Benchmark for BeCo2Ge (Fm-3m)

Lattice constant a: calculated: PBEsol 5.431 Å | lab: 5.46 Å (MnCu2Al type (L2_1))